crystal; space group; case; method; remark; formation energy [eV/atom]
BaSc4Ga5; P4/mmm; -; HSE06 hybrid DFT; doubtful: it includes the strain energy of another functional's geometry; -0.5
Zr2TiWSi4; Pm; -; LAK; doubtful: it includes the strain energy of another functional's geometry; -0.5
Ba2PtNiSb2; P-6m2; -; HSE06 hybrid DFT; -; -0.9
Ti2TaMoC3; P-1; P-1-ordered, unlike-pair fraction 80%; DFT (PBEsol); -; -0.7
CuIn6Sb2; P-62c; -; PET-OMAD-S (machine-learned potential); -; 0.1
B4NP2As; P3m1; -; r2SCAN meta-GGA; -; -0.1
Ti2Au4Cd3; P-3m1; -; SOGGA; -; -0.2
BaSrAu4Sn4; P4mm; -; BLYP; -; -0.5